With r²SCAN, we obtain for WTiCSi in R3m an E_f of -0.35 eV/atom.